Within DFT-r2SCAN, La2CuAu2 (C2/m) is found to have a L* of 80, an a* of 2, a color parameter b* of 15 and a CIE 1976 a,b chroma of 15. GdRh2 (Fd-3m) was studied in DFT-r2SCAN, where its saturation magnetization equals 1.54 T and its spin polarization at the Fermi level equals 5 %. Measurements on it find a saturation moment per atom of 2.27 μB (cubic Laves). Mg4PdAu5 (C2/m) was studied in DFT-r2SCAN, where its d_NN(Mg–Au) equals 2.70 Å, its d_NN(Mg–Pd) equals 2.77 Å and its d_NN(Pd–Au) equals 2.82 Å. Within DFT-r2SCAN, YGaGe (I4_1md) is found to have a heat of formation of -0.70 eV atom⁻¹. La2PoO2 (I4/mmm) was studied in DFT-HSE06, where its calculated smallest direct gap equals 2.59 eV, its calculated SOC-corrected band gap equals 1.73 eV and its calculated lowest direct energy gap with spin–orbit effects equals 1.85 eV. Within r2SCAN+rVV10, C15H8F5NO3 (P21) is found to have a N 2p orbital occupancy per atom of 3.2, a mean energy of the filled nitrogen 2p states measured from the valence band edge of -3.49 eV, a F 2p orbital occupancy per atom of 5.2 and a mean energy of the filled fluorine 2p states measured from the valence band edge of -6.16 eV. Within DFT-r2SCAN, PuHfO3 (Pnma) is found to have a d_NN(Hf–O) of 2.09 Å and a d_NN(Pu–O) of 2.46 Å. Within DFT-r2SCAN, Mg2Au4Zn (C2/m) is found to have a reflectance at 450 nm of 70 %, a reflectance at 550 nm of 72 %, a reflectance at 633 nm of 79 % and a reflectance at 650 nm of 80 %.